Computed values

## gas-phase abstraction Si(CH3)3(N(CH3)2) + NH2 → Si(CH3)3(N(CH2)(CH3)) + NH3
ωB97M-V//ωB97X-D3(BJ) results
quantum tunnelling correction factor at 100 °C from the Eckart model for the highest transition state: 1.9
quantum tunnelling correction factor at 200 °C from the Eckart model for the highest transition state: 1.5
quantum tunnelling correction factor at 300 °C from the Eckart model for the highest transition state: 1.3
quantum tunnelling correction factor at 400 °C from the Eckart model for the highest transition state: 1.2

## the gas-phase reaction MoO2(acac)2 + cyclo[NHSiH2NHSiH2] → MoO(cyclo[NSiH2NHSiH2])(acac)2(OH), second reactant: a molecular model of a silazane ring of two Si; surface modeled: silicon nitride; acac: acetylacetonate
ωB97M-V//ωB97X-D3(BJ) results
quantum tunnelling correction factor at 100 °C from the Eckart model for the highest transition state: 6.6
quantum tunnelling correction factor at 200 °C from the Eckart model for the highest transition state: 2.8
quantum tunnelling correction factor at 300 °C from the Eckart model for the highest transition state: 2
quantum tunnelling correction factor at 400 °C from the Eckart model for the highest transition state: 1.6

## protolytic elimination of HBr from TiBr2Cl2 + HCl to form TiBrCl3 in the gas phase
ωB97M-V//ωB97X-D3(BJ) results
quantum tunnelling correction factor at 100 °C from the Eckart model for the highest transition state: 1.2
quantum tunnelling correction factor at 200 °C from the Eckart model for the highest transition state: 1.1
quantum tunnelling correction factor at 300 °C from the Eckart model for the highest transition state: 1.1
quantum tunnelling correction factor at 400 °C from the Eckart model for the highest transition state: 1

## gas-phase reaction of the precursor Ir(hfac)(CO)2 with the co-reactant SiH2Cl2, giving IrH(SiHCl2)(hfac)(CO)2 by oxidative addition, hfac: hexafluoroacetylacetonate
ωB97M-V//ωB97X-D3(BJ) results
quantum tunnelling correction factor at 100 °C from the Eckart model for the highest transition state: 1
quantum tunnelling correction factor at 200 °C from the Eckart model for the highest transition state: 1
quantum tunnelling correction factor at 300 °C from the Eckart model for the highest transition state: 1
quantum tunnelling correction factor at 400 °C from the Eckart model for the highest transition state: 1

## gas-phase protolysis Si(CH3)3(N(CH3)2) + CH3SH → Si(CH3)2(N(CH3)2)(SCH3) + CH4
ωB97M-V//ωB97X-D3(BJ) results
quantum tunnelling correction factor at 100 °C from the Eckart model for the highest transition state: 1.7
quantum tunnelling correction factor at 200 °C from the Eckart model for the highest transition state: 1.4
quantum tunnelling correction factor at 300 °C from the Eckart model for the highest transition state: 1.2
quantum tunnelling correction factor at 400 °C from the Eckart model for the highest transition state: 1.2

## protolytic elimination of CH4 from Ta(CH3)Cl2I2 + HI to form TaCl2I3 in the gas phase
ωB97M-V//ωB97X-D3(BJ) results
quantum tunnelling correction factor at 100 °C from the Eckart model for the highest transition state: 1
quantum tunnelling correction factor at 200 °C from the Eckart model for the highest transition state: 1
quantum tunnelling correction factor at 300 °C from the Eckart model for the highest transition state: 1
quantum tunnelling correction factor at 400 °C from the Eckart model for the highest transition state: 1

## gas-phase reaction MoH2Cp2 + SiH(OSiH3)3 → MoH(Si(OSiH3)3)Cp2 + H2, second reactant: a molecular model of a hydride; surface modeled: silica
ωB97M-V//ωB97X-D3(BJ) results
quantum tunnelling correction factor at 100 °C from the Eckart model for the highest transition state: 1.1
quantum tunnelling correction factor at 200 °C from the Eckart model for the highest transition state: 1.1
quantum tunnelling correction factor at 300 °C from the Eckart model for the highest transition state: 1.1
quantum tunnelling correction factor at 400 °C from the Eckart model for the highest transition state: 1

## protolytic elimination of HF from SiF4 + CH3CH2OH to form SiF3OCH2CH3 in the gas phase
ωB97M-V//ωB97X-D3(BJ) results
quantum tunnelling correction factor at 100 °C from the Eckart model for the highest transition state: 1.5
quantum tunnelling correction factor at 200 °C from the Eckart model for the highest transition state: 1.3
quantum tunnelling correction factor at 300 °C from the Eckart model for the highest transition state: 1.2
quantum tunnelling correction factor at 400 °C from the Eckart model for the highest transition state: 1.1

## protolytic elimination of HCl from SiH2Cl2 + PH3 to form PH2SiH2Cl in the gas phase
ωB97M-V//ωB97X-D3(BJ) results
quantum tunnelling correction factor at 100 °C from the Eckart model for the highest transition state: 2
quantum tunnelling correction factor at 200 °C from the Eckart model for the highest transition state: 1.5
quantum tunnelling correction factor at 300 °C from the Eckart model for the highest transition state: 1.3
quantum tunnelling correction factor at 400 °C from the Eckart model for the highest transition state: 1.2

## gas-phase oxidative addition Ru(chd)(CO)2 + H2S → RuH(chd)(SH)(CO)2, chd: 1,3-cyclohexadiene
ωB97M-V//ωB97X-D3(BJ) results
quantum tunnelling correction factor at 100 °C from the Eckart model for the highest transition state: 1
quantum tunnelling correction factor at 200 °C from the Eckart model for the highest transition state: 1
quantum tunnelling correction factor at 300 °C from the Eckart model for the highest transition state: 1
quantum tunnelling correction factor at 400 °C from the Eckart model for the highest transition state: 1

## gas-phase protolytic ligand exchange SiH2(N(CH3)2)(NH2) + NH3 → SiH(N(CH3)2)(NH2)2 + H2
ωB97M-V//ωB97X-D3(BJ) results
quantum tunnelling correction factor at 100 °C from the Eckart model for the highest transition state: 4.9
quantum tunnelling correction factor at 200 °C from the Eckart model for the highest transition state: 2.4
quantum tunnelling correction factor at 300 °C from the Eckart model for the highest transition state: 1.8
quantum tunnelling correction factor at 400 °C from the Eckart model for the highest transition state: 1.5

## the gas-phase ligand exchange RhCl3 + SiH2Cl2 → RhHCl2 + SiHCl3
ωB97M-V//ωB97X-D3(BJ) results
Eckart-barrier tunneling enhancement factor at the highest saddle point of the singlet route at 100 °C: 1
Eckart-barrier tunneling enhancement factor at the highest saddle point of the singlet route at 200 °C: 1
Eckart-barrier tunneling enhancement factor at the highest saddle point of the singlet route at 300 °C: 1
Eckart-barrier tunneling enhancement factor at the highest saddle point of the singlet route at 400 °C: 1

## the gas-phase oxidative addition Ir(CH2CHCH2)(CO)3 + CH3CH2I → Ir(CH2CHCH2)(C2H5)I(CO)3
ωB97M-V//ωB97X-D3(BJ) results
quantum tunnelling correction factor at 100 °C from the Eckart model for the highest transition state: 1.1
quantum tunnelling correction factor at 200 °C from the Eckart model for the highest transition state: 1.1
quantum tunnelling correction factor at 300 °C from the Eckart model for the highest transition state: 1.1
quantum tunnelling correction factor at 400 °C from the Eckart model for the highest transition state: 1

## gas-phase abstraction Ni(dmap)_2 + CH3 → Ni(CH3N(CH3)CH2CH(CH2)O)(dmap) + CH4, dmap = 1-dimethylamino-2-propoxide, dmap: 1-dimethylamino-2-propoxide
ωB97M-V//ωB97X-D3(BJ) results
quantum tunnelling correction factor at 100 °C from the Eckart model for the highest transition state: 12
quantum tunnelling correction factor at 200 °C from the Eckart model for the highest transition state: 4.2
quantum tunnelling correction factor at 300 °C from the Eckart model for the highest transition state: 2.6
quantum tunnelling correction factor at 400 °C from the Eckart model for the highest transition state: 2

## protolytic elimination of CH4 from SiClF2CH3 + HF to form SiClF3 in the gas phase
ωB97M-V//ωB97X-D3(BJ) results
quantum tunnelling correction factor at 100 °C from the Eckart model for the highest transition state: 2
quantum tunnelling correction factor at 200 °C from the Eckart model for the highest transition state: 1.5
quantum tunnelling correction factor at 300 °C from the Eckart model for the highest transition state: 1.3
quantum tunnelling correction factor at 400 °C from the Eckart model for the highest transition state: 1.2

## vapor-phase ligand metathesis of MoBr4 with Al(CH3)3 giving Mo(CH3)Br3 and Al(CH3)2Br
ωB97M-V//ωB97X-D3(BJ) (ωB97X-V for some structures) results
quantum tunnelling correction factor at 100 °C from the Eckart model for the highest transition state: 1
quantum tunnelling correction factor at 200 °C from the Eckart model for the highest transition state: 1
quantum tunnelling correction factor at 300 °C from the Eckart model for the highest transition state: 1
quantum tunnelling correction factor at 400 °C from the Eckart model for the highest transition state: 1

## vapor-phase ligand metathesis of MoH3Cl with SiH4 giving MoH4 and SiH3Cl
ωB97M-V//ωB97X-D3(BJ) results
quantum tunnelling correction factor at 100 °C from the Eckart model for the highest transition state: 1
quantum tunnelling correction factor at 200 °C from the Eckart model for the highest transition state: 1
quantum tunnelling correction factor at 300 °C from the Eckart model for the highest transition state: 1
quantum tunnelling correction factor at 400 °C from the Eckart model for the highest transition state: 1

## gas-phase ligand metathesis Sb(N(CH3)2)3 + SiH2Cl2 ⟶ Sb(N(CH3)2)2Cl + SiH2ClN(CH3)2
ωB97M-V//ωB97X-D3(BJ) results
quantum tunnelling correction factor at 100 °C from the Eckart model for the highest transition state: 1
quantum tunnelling correction factor at 200 °C from the Eckart model for the highest transition state: 1
quantum tunnelling correction factor at 300 °C from the Eckart model for the highest transition state: 1
quantum tunnelling correction factor at 400 °C from the Eckart model for the highest transition state: 1

## protolytic elimination of HCl from WH2(O)Cl2 + H2 to form WH3(O)Cl in the gas phase
ωB97M-V//ωB97X-D3(BJ) (ωB97X-V for some structures) results
quantum tunnelling correction factor at 100 °C from the Eckart model for the highest transition state: 1.3
quantum tunnelling correction factor at 200 °C from the Eckart model for the highest transition state: 1.2
quantum tunnelling correction factor at 300 °C from the Eckart model for the highest transition state: 1.1
quantum tunnelling correction factor at 400 °C from the Eckart model for the highest transition state: 1.1

## formation of Nb(CH3O)4(HCHO) and OH from Nb(CH3O)5 and a free O atom via gas-phase abstraction
ωB97M-V//ωB97X-D3(BJ) results
quantum tunnelling correction factor at 100 °C from the Eckart model for the highest transition state: 1
quantum tunnelling correction factor at 200 °C from the Eckart model for the highest transition state: 1
quantum tunnelling correction factor at 300 °C from the Eckart model for the highest transition state: 1
quantum tunnelling correction factor at 400 °C from the Eckart model for the highest transition state: 1

## vapor-phase ligand metathesis of GeH4 with SiH2I2 giving GeH3I and SiH3I
ωB97M-V//ωB97X-D3(BJ) results
quantum tunnelling correction factor at 100 °C from the Eckart model for the highest transition state: 1
quantum tunnelling correction factor at 200 °C from the Eckart model for the highest transition state: 1
quantum tunnelling correction factor at 300 °C from the Eckart model for the highest transition state: 1
quantum tunnelling correction factor at 400 °C from the Eckart model for the highest transition state: 1

## gas-phase reaction HfCp2Cl2 + cyclo[OSiH2OSiH2] → Hf(OSiH2OSiH2(cyclo[CHCHCHCHCH]))CpCl2, second reactant: a molecular model of a siloxane ring of two Si; surface modeled: silica
ωB97M-V//ωB97X-D3(BJ) results
quantum tunnelling correction factor at 100 °C from the Eckart model for the highest transition state: 1
quantum tunnelling correction factor at 200 °C from the Eckart model for the highest transition state: 1
quantum tunnelling correction factor at 300 °C from the Eckart model for the highest transition state: 1
quantum tunnelling correction factor at 400 °C from the Eckart model for the highest transition state: 1

## the gas-phase oxidative addition Ir(hfac)(CO)2 + CH4 → IrH(hfac)(CH3)(CO)2, hfac: hexafluoroacetylacetonate
ωB97M-V//ωB97X-D3(BJ) results
quantum tunnelling correction factor at 100 °C from the Eckart model for the highest transition state: 1.9
quantum tunnelling correction factor at 200 °C from the Eckart model for the highest transition state: 1.5
quantum tunnelling correction factor at 300 °C from the Eckart model for the highest transition state: 1.3
quantum tunnelling correction factor at 400 °C from the Eckart model for the highest transition state: 1.2

## protolytic elimination of HCl from Ta(CH3)3(NH2)Cl + NH3 to form Ta(CH3)3(NH2)2 in the gas phase
ωB97M-V//ωB97X-D3(BJ) results
quantum tunnelling correction factor at 100 °C from the Eckart model for the highest transition state: 1
quantum tunnelling correction factor at 200 °C from the Eckart model for the highest transition state: 1
quantum tunnelling correction factor at 300 °C from the Eckart model for the highest transition state: 1
quantum tunnelling correction factor at 400 °C from the Eckart model for the highest transition state: 1